{"formula": "hexagonal lithium phosphide", "sg": "P6_3/mmc, hexagonal", "xc": "LDA", "theoretical smallest direct gap [eV]": 2.004}
{"formula": "tetragonal Ge2HfN4", "sg": "I-42d, tetragonal", "xc": "MS-PBEl", "E_form [eV per atom]": -0.40}